Simulation summary

Zr3CrAl3Si2 (No. 189) by DFT (PBEsol) → DOS near E_F (about ±0.2 eV) 0.704 states/eV per atom, spin polarisation of the electronic states near the Fermi level -22.95 %, VRH shear modulus G 80.50 GPa, isotropic Young's modulus in the Voigt–Reuss–Hill (VRH) scheme 201.6 GPa, C11 220.8 GPa, C12 81.14 GPa
Ti3Mg5 (No. 47) by LDA+SOC → DOS near E_F (about ±0.2 eV) 1.128 states/eV per atom, maximum site-projected spin moment 0.002 Bohr magnetons
HgPt5Pd2 (I4/mmm) by DFT (r2SCAN) → DOS near E_F (about ±0.2 eV) 1.226 states/eV per atom
gray arsenic (No. 166), ε_[11-20] = +3%, uniaxial by r²SCAN+rVV10 (remark: doubtful: the k-mesh, or the interpolation on it, may be too coarse) → DOS near E_F (about ±0.2 eV) 0.074 states/eV per atom
Sr2AuSn (No. 38), cell parameters taken from Sr2AuAl by DFT (PBEsol) → DOS near E_F (about ±0.2 eV) 0.727 states/eV per atom, mean Fermi velocity ⟨v_F⟩ 3.560 10⁵ m/s, VRH shear modulus G 12.43 GPa, isotropic Young's modulus in the Voigt–Reuss–Hill (VRH) scheme 34.06 GPa, isotropic Poisson ratio (VRH) 0.370, isotropic aggregate V_P 3.004 km s⁻¹
Mg2Co2Ga3 (C2/m), +2% biaxial strain in the (001) plane by DFT (r2SCAN) → DOS near E_F (about ±0.2 eV) 0.573 states/eV per atom, energy relative to the unstrained structure 4.010 meV atom⁻¹, mean in-plane normal stress in the tension-positive convention 2.138 GPa
HfZrN2 (No. 187) by MS-PBEl → DOS near E_F (about ±0.2 eV) 0.261 states/eV per atom
TaS2 (R-3m), -2% uniaxial strain along [11-20] by r²SCAN+D3(BJ) → DOS near E_F (about ±0.2 eV) 0.478 states/eV per atom, mean Fermi velocity ⟨v_F⟩ 5.533 10⁵ m/s, energy relative to the unstrained structure 4.173 meV atom⁻¹, uniaxial stress σ (positive in tension) -3.403 GPa